Relaxed structures from a DFT study of the gas-phase abstraction Nb(CH3O)5 + O → Nb(CH3O)4(HCHO) + OH

They can include metastable forms and fragments. Learned potentials proposed many of the starting structures.

The products' complex (5 C, 15 H, 1 Nb and 6 O atoms, triplet), relaxed in ωB97X-D3(BJ):
27
pbc="F F F"
Nb 0.31 0.394 0.312
C -2.675 1.058 0.269
H -2.81 0.986 -0.818
H -3.524 1.267 0.93
H -0.851 2.574 -0.259
O -1.598 0.503 0.81
C 0.19 -0.987 -2.577
H -0.28 -1.929 -2.909
H 1.242 -1.157 -2.298
H 0.16 -0.268 -3.418
O -0.54 -0.41 -1.536
C 2.705 1.319 -1.417
H 2.809 0.831 -2.401
H 3.713 1.505 -1.01
H 2.177 2.28 -1.542
O 1.986 0.497 -0.536
C -0.96 -2.489 0.409
H -1.897 -1.944 0.611
H -0.72 -3.127 1.279
H -1.099 -3.146 -0.468
O 0.107 -1.607 0.194
C 0.279 0.323 3.388
H 0.553 -0.662 3.802
H 0.669 1.108 4.056
H -0.821 0.402 3.341
O 0.834 0.478 2.106
O 0.039 2.202 -0.319

The reactants' complex (5 C, 15 H, 1 Nb and 6 O atoms, triplet), relaxed in ωB97X-D3(BJ):
27
pbc="F F F"
Nb 0.141 -0.393 -0.281
C 0.117 2.444 1.351
H -0.004 2.816 0.322
H 1.041 2.876 1.784
H -0.727 2.76 1.986
O 0.274 1.057 1.402
C -1.463 1.71 -1.931
H -2.153 0.958 -2.352
H -2.006 2.286 -1.162
H -1.159 2.399 -2.737
O -0.321 1.093 -1.396
C 2.95 0.843 -0.25
H 3.078 1.053 0.826
H 3.923 0.532 -0.664
H 2.631 1.771 -0.759
O 2.008 -0.177 -0.448
C -0.742 -3.038 -1.566
H -0.116 -3.609 -2.271
H -1.794 -3.113 -1.89
H -0.643 -3.479 -0.559
O -0.336 -1.692 -1.557
C -0.649 -1.879 2.357
H -0.104 -2.652 2.924
H -1.678 -2.232 2.176
H -0.692 -0.957 2.961
O 0.016 -1.637 1.145
O -1.594 0.258 0.589
